DFT results

- Y3IrO7 (space group Cmcm): r²SCAN with the gap of HSE06, with independent particles extinction coefficient k of the film at 193 nm 0.43, refractive index n of the film at 193 nm 2.39
- Pr2SiO4(CN2) (space group P-1, #2): r²SCAN V/N 13.7 Å^3/atom
- Sr4GeN4 (space group P-1, #2), ISPIN = 1: r²SCAN+rVV10 computed band gap 1.42 eV
- RbNdTe4 (space group P4/nbm, #125): r²SCAN bulk elastic modulus 27 GPa